Computed values

Compound & Space group & Method & Remark & Result \\
\hline
Ti$_2$Mn$_2$CoIrSi$_2$ & P$\bar{4}$m2, No. 115 & r2SCAN meta-GGA & - & bandgap pressure coefficient α$_P$ 0.4 meV/GPa; computed volumetric deformation potential of the energy gap -0.10 eV; computed slope of the minimum direct gap vs. ln(V/V$_0$) -0.07 eV; bulk modulus B 248 GPa \\
magnesium manganese oxide (Mg$_2$Mn$_3$O$_8$) & Pmn2$_1$, No. 31 & r2SCAN+U & - & bandgap pressure coefficient α$_P$ 17.2 meV/GPa; computed volumetric deformation potential of the energy gap -2.63 eV; computed slope of the minimum direct gap vs. ln(V/V$_0$) -2.83 eV; volume dependence of the magnetic moment, ∂ln m/∂ln V 0.33; bulk modulus B 152 GPa \\
NiFeV4O12 & C2 & r2SCAN+U & - & bandgap pressure coefficient α$_P$ -31.6 meV/GPa; computed volumetric deformation potential of the energy gap 2.09 eV; computed slope of the minimum direct gap vs. ln(V/V$_0$) 1.78 eV; volume dependence of the magnetic moment, ∂ln m/∂ln V -0.04; bulk modulus B 66.0 GPa \\
C$_9$H$_{10}$NO$_{12}$Tb & P$\bar{1}$, No. 2 & r2SCAN+rVV10 & 4f levels left out & bandgap pressure coefficient α$_P$ -15.4 meV/GPa; computed volumetric deformation potential of the energy gap 0.38 eV; computed slope of the minimum direct gap vs. ln(V/V$_0$) 0.33 eV; bulk modulus B 24.7 GPa \\
double perovskite La$_2$NiPtO$_6$ & - & r2SCAN+U & - & bandgap pressure coefficient α$_P$ 16.5 meV/GPa; computed volumetric deformation potential of the energy gap -2.76 eV; computed slope of the minimum direct gap vs. ln(V/V$_0$) -3.63 eV; volume dependence of the magnetic moment, ∂ln m/∂ln V 0.09; bulk modulus B 167 GPa \\
glauberite Na$_2$Ca(SO$_4$)$_2$ & - & r2SCAN meta-GGA & - & bandgap pressure coefficient α$_P$ 95.5 meV/GPa; computed volumetric deformation potential of the energy gap -4.54 eV; computed slope of the minimum direct gap vs. ln(V/V$_0$) -4.95 eV; bulk modulus B 47.5 GPa \\
lead titanium oxide (Pb$_2$Ti$_3$O$_8$) & C2/m, No. 12 & r2SCAN+rVV10 & - & bandgap pressure coefficient α$_P$ -56.6 meV/GPa; computed volumetric deformation potential of the energy gap 4.69 eV; computed slope of the minimum direct gap vs. ln(V/V$_0$) 4.45 eV; bulk modulus B 82.9 GPa \\
cesium yttrium mercury selenide (CsYHgSe$_3$) & Cmcm, No. 63 & r2SCAN+rVV10 & - & bandgap pressure coefficient α$_P$ 29.9 meV/GPa; computed volumetric deformation potential of the energy gap -0.80 eV; computed slope of the minimum direct gap vs. ln(V/V$_0$) -0.80 eV; bulk modulus B 26.7 GPa \\
C$_2$H$_2$K$_2$N$_8$O$_5$ & Pnna, No. 52 & r2SCAN+rVV10 & - & bandgap pressure coefficient α$_P$ -13.4 meV/GPa; computed volumetric deformation potential of the energy gap 0.44 eV; computed slope of the minimum direct gap vs. ln(V/V$_0$) 0.44 eV; bulk modulus B 32.7 GPa \\
Ca2InIrO6 & P21/c & r2SCAN meta-GGA & - & bandgap pressure coefficient α$_P$ -7.2 meV/GPa; computed volumetric deformation potential of the energy gap 1.17 eV; computed slope of the minimum direct gap vs. ln(V/V$_0$) 1.12 eV; volume dependence of the magnetic moment, ∂ln m/∂ln V 0.22; bulk modulus B 161 GPa \\
CaCrSiO$_5$ & C2/c, No. 15 & r2SCAN+U & - & bandgap pressure coefficient α$_P$ -0.1 meV/GPa; computed volumetric deformation potential of the energy gap 0.01 eV; computed slope of the minimum direct gap vs. ln(V/V$_0$) 0.08 eV; volume dependence of the magnetic moment, ∂ln m/∂ln V 0.50; bulk modulus B 141 GPa \\
CaAl$_2$(CO$_3$)$_2$(OH)$_4$·4H$_2$O & P$\bar{1}$, No. 2 & r2SCAN+rVV10 & - & bandgap pressure coefficient α$_P$ 169 meV/GPa; computed volumetric deformation potential of the energy gap -8.27 eV; computed slope of the minimum direct gap vs. ln(V/V$_0$) -8.27 eV; bulk modulus B 48.9 GPa \\